Simulation summary

crystal & symmetry & case & method & remark & result \\
\hline
Cs₃CrF₆ & Fm3̄m, cubic & - & DFT-HSE06 & - & calculated band gap 5.98 eV \\
GaAlNP(112̄0) surface & P3m1, trigonal & slab thickness = 3.5 Å & DFT-PBEsol & - & ionization potential 5.67 eV \\
Cr₈C₇P & C2, monoclinic & - & DFT-r2SCAN & - & volume 8.5 Å³ per atom \\
Mg₉InGa₂ & P4/mmm, tetragonal & substitutional germanium impurity at the gallium site, with 25% germanium & DFT-PBEsol & - & density of states within about 0.4 eV of the Fermi level 0.388 states/eV per atom \\
Hf₄ZnInC₂ & P6̄m2, hexagonal & neutral zinc-on-hafnium antisite defect (site 1 of 2), 32-atom simulation cell & DFT-PBEsol & - & density of states within about 0.4 eV of the Fermi level 0.513 states/eV per atom \\
LaAuZnAs₂ & P3m1, trigonal & neutral zinc monovacancy, 45-atom simulation cell & DFT-r2SCAN & - & mean outward shift of the defect site's first shell of neighbours 0.069 Å; largest shift of a host atom 0.120 Å \\
AsS₂ & P3̄m1, trigonal & - & rev-vdW-DF2 & - & calculated band gap 0.00 eV \\
MgZn₂O₃ & Pmn2₁, orthorhombic & neutral magnesium monovacancy, 48-atom host supercell, chemical potentials taken from the elemental phases & DFT-PBEsol & - & formation energy 8.19 eV \\
Rb₂PtBr₂I₄ & I4/mmm, tetragonal & substitutional selenium impurity at the bromine site, 1 in every 8 substituted & TASK & - & net spin moment of the cell 0.997 μB; largest spin moment on one atom 0.526 μB \\
Ba4SrAu2O8 & I4/mmm & neutral Ba interstitial, 30-atom cell, from the pure elements & DFT (LDA) & doubtful: it includes the strain energy of another functional's geometry & formation energy -0.51 eV \\
SrCa₂ZnO₄ & Cmcm, orthorhombic & substitutional mercury impurity at the zinc site, 1 in every 4 substituted & DFT-HSE06 & - & calculated widest gap near the Fermi level 3.631 eV; calculated gap between filled and empty levels 3.631 eV \\
Hf₃TaSe₄Te₄ & Cm, monoclinic & two-dimensional crystal, 2-layer slab & DFT (LDA) & - & work function 5.06 eV \\
zinc-blende BePo & F4̄3m, cubic & neutral native polonium interstitial, 32-site supercell, μ_Po at the Po-rich limit & LAK & doubtful: it includes the strain energy of another functional's geometry & formation energy 6.86 eV \\
Ba₄CaF₁₀ & I4/m, tetragonal & neutral calcium-on-barium antisite defect, 30-atom simulation cell & DFT-r2SCAN & - & calculated widest gap near the Fermi level 7.119 eV; calculated gap between filled and empty levels 7.119 eV \\
Fe₃AlGe & R3̄m, rhombohedral & - & MACE-MPA-0 (machine-learned potential) & - & shear modulus (Hill average) 56.81 GPa; Young's modulus (Hill average) 145.8 GPa; elastic constant C11 216.6 GPa; elastic constant C12 105.6 GPa; elastic constant C13 38.50 GPa; elastic constant C33 216.2 GPa \\
SrZn₂InGa(100) surface & I4mm, tetragonal & slab thickness = 6.6 Å & HSE12s & - & calculated band gap 0.00 eV \\